Computed values

potassium metaborate (R-3c, #167), Ge incorporated on the B sublattice, 1 out of 12 by hybrid DFT (HSE06) => energy of substitution 4.56 eV
Heusler Co2FeSi, Rh incorporated on the Si sublattice, 1 out of 8 by hybrid DFT (HSE06) (remark: doubtful: it includes the strain energy of another functional's geometry) => energy of substitution 2.44 eV
barium yttrium boride (BaYB12) (Fm-3m, #225), La incorporated on the Ba sublattice, 1 out of 4 by hybrid DFT (HSE06) => energy of substitution -0.89 eV
scandium indium sulfide (Sc4InS2) (P21/m, #11), I incorporated on the S sublattice, 1 out of 8 by SCAN+rVV10 (remark: doubtful: it includes the strain energy of another functional's geometry) => energy of substitution 3.68 eV
Nb3Mo13 (Amm2), Re substituting for Mo (site 6 of 7), 1 in 26 by r²SCAN+rVV10 => energy of substitution -0.12 eV
MnFe5Co6 (C2/m), Cu substituting for Co (next to 6 Fe and 2 Mn), 1 in 12 by hybrid DFT (HSE06) (remark: doubtful: it includes the strain energy of another functional's geometry) => energy of substitution 1.46 eV
lanthanum palladium germanide (La2PdGe2) (C2/m, #12), Pt incorporated on the Pd sublattice, 1 out of 6 by r²SCAN+rVV10 (remark: doubtful: it includes the strain energy of another functional's geometry) => energy of substitution -0.49 eV
MgAg2In intermetallic (Fm-3m, #225), Pt incorporated on the Ag sublattice, 1 out of 16 by OFR2 (remark: doubtful: it includes the strain energy of another functional's geometry) => energy of substitution -1.33 eV
tetragonal perovskite strontium hafnate, Ti incorporated on the Hf sublattice, 1 out of 6 by WC (remark: doubtful: it includes the strain energy of another functional's geometry) => energy of substitution 1.08 eV
GeO2 (Pnma), In substituting for Ge, 1 in 8 by TPSS (remark: doubtful: it includes the strain energy of another functional's geometry) => energy of substitution 2.66 eV
La2Pd3TiSn4 intermetallic (C222, #21), Pb incorporated on the Sn sublattice (site 2 of 3), 1 out of 12 by hybrid DFT (HSE06) (remark: doubtful: it includes the strain energy of another functional's geometry) => energy of substitution 0.65 eV
CrB-type niobium monoboride, Ga incorporated on the B sublattice, 1 out of 14 by DFT (PBEsol) (remark: doubtful: two programs disagree under PBEsol) => energy of substitution 2.43 eV
BaAu2Sn intermetallic (R-3m, #166), Zn incorporated on the Au sublattice, 1 out of 16 by hybrid DFT (HSE06) => energy of substitution 0.40 eV
stannite Cu2HgGeS4 (I-42m), P substituting for Ge, 1 in 4 by DFT (r2SCAN) => energy of substitution 1.62 eV
Ta8V intermetallic (I4/mmm, #139), Hf incorporated on the Ta sublattice (14-fold site), 1 out of 24 by SG4 (remark: doubtful: it includes the strain energy of another functional's geometry) => energy of substitution 0.33 eV
BaIrNiSi2 (I-4m2), Ag substituting for Ir, 1 in 5 by hybrid DFT (HSE06) (remark: doubtful: it includes the strain energy of another functional's geometry) => energy of substitution 2.60 eV
Ba6IrPt2 (R-3), Ag substituting for Ir, 1 in 4 by DFT-LDA (remark: doubtful: it includes the strain energy of another functional's geometry) => energy of substitution -0.38 eV
titanium indium sulfide (Ti2InS) (R-3m, #166), Zr incorporated on the Ti sublattice, 1 out of 14 by r²SCAN+SOC (remark: doubtful: it includes the strain energy of another functional's geometry) => energy of substitution -0.25 eV
cadmium sulfide (R3m, #160), Bi incorporated on the S sublattice (site 3 of 3), 1 out of 12 by DFT-LDA (remark: doubtful: it includes the strain energy of another functional's geometry) => energy of substitution 2.96 eV
SrCa2LaIr intermetallic (P2/m, #10), Fe incorporated on the Ir sublattice, 1 out of 6 by DFT (PBEsol) => energy of substitution 2.34 eV
GaAl7N7As (Pm, #6), Sc incorporated on the Al sublattice (site 1 of 7), 1 out of 14 by SevenNet-0 (machine-learned potential) => energy of substitution -0.82 eV
Hf3Ru4Al (R-3m), Zr substituting for Hf (14-fold site), 1 in 12 by DFT (PBEsol) => energy of substitution 0.21 eV
ZrCuSn (P-6m2), As substituting for Sn, 1 in 12 by PET-OMAD-S (machine-learned potential) => energy of substitution -0.53 eV
wurtzite boron phosphide, Au incorporated on the B sublattice, 1 out of 36 by DFT-LDA (remark: doubtful: it includes the strain energy of another functional's geometry) => energy of substitution 4.11 eV